Compound & Space group & Case & Functional & Remark & Result \\
\hline
amorphous In-Ga mixed oxide with a molar In-to-Ga ratio of 3:1 & - & O atom (bonded to 3 In; 3.13 Å from the defect) at an O vacancy (charge 0; the missing O was bonded to 2 In and 1 Ga; nearest metals Ga at 1.6 Å, In at 2.0 Å, In at 2.6 Å, In at 2.9 Å and In at 3.7 Å) & r²SCAN & such values missed their lab check; a learned potential made the glass & oxygen-17 quadrupolar coupling C_Q 5.43 MHz; η (EFG) 0.57 \\
a-In–Ga–Zn–O with cation ratio In:Ga:Zn = 5:1:6 & - & In atom (bonded to 6 O; to 5 O without the defect; 3.36 Å from the defect) at interstitial H (charge -1; as H on metal; nearest metals Zn at 1.6 Å, In at 2.0 Å, Zn at 3.0 Å, Ga at 3.1 Å and Zn at 3.2 Å) & r²SCAN & not checked against measurements; a learned potential made the glass; usually not the lowest form at this charge; without the cell's charged background, about 0.2 eV higher per unit of positive charge; with the core hole its sign may differ & initial-state In 1s binding energy relative to the average for indium in the defect-free film -0.30 eV; In 1s BE shift (initial state only, same atom, defective minus pristine) -0.19 eV \\
gas-phase H-loss channel [SnHF]⁺ → [SnF]⁺ + H & - & - & ωB97M-V//ωB97X-D3(BJ) & not checked against measurements & reaction energy for dissociation at 0 K 0.40 eV \\
adlayer of atomic Si on Si-terminated tetragonal WSi2(112) & - & 1.24 nm² surface supercell & rev-vdW-DF2 & - & work function of the adsorbate-covered surface at 0.8 per nm² 4.66 eV; Δq$_{Bader}$ per adsorbate (mean, negative for electron gain) at 0.8 nm⁻² 0.02 e; work function of the adsorbate-covered surface at 2.4 per nm² 4.69 eV; Δq$_{Bader}$ per adsorbate (mean, negative for electron gain) at 2.4 nm⁻² 0.04 e; work function of the adsorbate-covered surface at 4.8 per nm² 4.54 eV; Δq$_{Bader}$ per adsorbate (mean, negative for electron gain) at 4.8 nm⁻² 0.02 e \\
elementary step SiH$_{2}$Cl* + * → SiHCl* + H* on tetragonal MoSi$_{2}$(112) with Si termination & - & - & harmonic transition-state theory on optB88-vdW//rev-vdW-DF2 & the same calculation in rev-vdW-DF2 missed its lab check on barriers; no saddle, as the path falls straight to the products & log10 k$_{fwd}$ (s⁻¹) at 200 °C 6.6; log10 k$_{fwd}$ (s⁻¹) at 300 °C 7.5; log10 k$_{fwd}$ (s⁻¹) at 400 °C 8.2; log10 of the backward rate constant in site⁻¹ s⁻¹ at 300 °C and unit coverages 5.7 \\
single Ir adatom on the Ir_0.75Cu_0.25 surface alloy on Ir(111) (alloyed in the top layer only) & - & - & GGA-PBEsol & not checked against measurements; the added element's arrangement is assumed & minimum activation energy for surface diffusion by hopping 0.932 eV; energy barrier for the exchange mechanism with a surface atom 1.538 eV \\
amorphous InGaZnO$_{4}$ & - & O atom (bonded to 1 In, 1 Ga and 1 Zn; 2.75 Å from the defect) at an O vacancy holding one H (charge -1; as H on metal; the missing O was bonded to 2 Ga and 1 Zn; nearest metals Zn at 1.6 Å, Ga at 1.8 Å, Ga at 1.9 Å, Zn at 3.2 Å and In at 3.3 Å) & r²SCAN & not checked against measurements; a learned potential made the glass; it may ionize in a larger cell; metals trap two of the electrons, and in HSE06 such forms are almost never as stable as charge +1; without the cell's charged background, about 0.2 eV higher per unit of positive charge; with the core hole its sign may differ & initial-state O 1s binding energy relative to the average for oxygen in the defect-free film -0.47 eV; O 1s BE shift (initial state only, same atom, defective minus pristine) -0.20 eV \\
Li$_{2}$PtIn & F$\bar{4}$3m, No. 216 & after r2SCAN structural relaxation & r2SCAN + SOC & - & ρ₀λ product (constant mean free path approximation) 9.71 ×10⁻¹⁶ Ω m² \\
oxygen vacancy near the a-SiO$_{2}$/a-InGaZnO$_{4}$ interface (model 2) & - & d$_{int}$ = 3.4 Å (in a-InGaZnO$_{4}$, from interface #2) & r²SCAN & one site in one model; shallow levels aren't counted; includes a wider rearrangement of the stack; a lower structure may be missing & stable charge state q at E$_{F}$ = E$_{V}$ (amorphous InGaZnO$_{4}$) 2 e; defect charge state with the Fermi level at the conduction band edge of amorphous InGaZnO$_{4}$ 0.00 e \\
diamond cubic Si & Fd-3m & interstitial F next to interstitial F, charge 0, C2h symmetry, atom: the other of the defect's two F, with 2 Si as neighbours & r²SCAN & further local modes may be missing & Si-F-Si angle 112 ° \\
gaseous benzaldehyde & - & C atom (bonded to 3 C), isolated gas-phase molecule & r2SCAN+rVV10 & - & C-C bond length (min) 1.39 Å; max. C-C bond distance 1.47 Å \\
Ru(PhEt)(chd) adsorbed on Ru(0001) & - & PhEt: ethylbenzene, chd: 1,3-cyclohexadiene & r2SCAN+rVV10//rev-vdW-DF2 & the same calculation in rev-vdW-DF2 missed its lab check on binding energies & harmonic ΔG$_{ads}$ at 200 °C, 10 Pa -1.05 eV; harmonic ΔG$_{ads}$ at 300 °C, 10 Pa -0.76 eV; harmonic ΔG$_{ads}$ at 400 °C, 10 Pa -0.48 eV \\
VSi$_{2}$(20$\bar{2}$1) slab & P6$_{2}$22, No. 180 & outer planes as cut: VSi2/V/Si2/Si at depths of 0.0/0.6/0.7/1.2 Å & r2SCAN+rVV10//rev-vdW-DF2 & not checked against measurements & specific surface energy 2.68 J/m2 \\
molecular O$_{2}$ at an interstitial site in a-Ga$_{2}$O$_{3}$ & - & adjacent to a void, where the charge 0 state is a triplet O$_{2}$ molecule with no metal bound to either O & HSE & a learned potential made the glass; not checked against measurements, and a related check on crystals missed; one site in one model & (2-/0) level's depth below the conduction band minimum 0.91 eV; (-/0) level's depth below the conduction band minimum 1.08 eV; (2-/-) level's depth below the conduction band minimum 0.75 eV \\
shorted SrRuO$_{3}$(001)/BaTiO$_{3}$(001)/SrRuO$_{3}$(001) MFM stack (tetragonal P4mm ferroelectric, RuO$_{2}$ electrode termination) & - & 13 cation planes thick, ending in BaO, cubic perovskite SrRuO3 strained to fit the film, abrupt single-domain model, at the interface that the polarization points away from & r2SCAN+rVV10 & not checked against measurements & areal number density of film O to electrode Ru contacts 6.4 per nm²; closest O(film)···Ru(electrode) contact 1.99 Å; avg. contact length, film O to electrode Ru 1.99 Å; areal number density of film Ba to electrode O contacts 25.4 per nm²; closest Ba(film)···O(electrode) contact 2.87 Å; avg. contact length, film Ba to electrode O 2.87 Å \\
gaseous MoF2Cl3⁺ & - & singlet, cation of: trichlorodifluoromolybdenum & ωB97X-D3(BJ) & - & Hirshfeld atomic charge of Mo 0.97 e; Hirshfeld atomic charge of each F -0.14 e; Hirshfeld atomic charge of each Cl 0.10 e \\